First-principles data

fluorite TbO$_2$ [Fm$\bar{3}$m], valence configuration includes 4f
functional: r2SCAN
μ$_{spin}$(Tb): 6.40 μB
expt.: ordered moment = 6.25 μB (for Tb)